DFT results

Task: estimate the RPBE result for Ni substitutional for Cu at the θ-CuAl2 (211) twin boundary (A = 0.74 nm² per solute) (remark: not checked against measurements).
Answer: solute segregation energy to the energetically preferred site from a substitutional site in bulk CuAl2 (negative if bound) -0.16 eV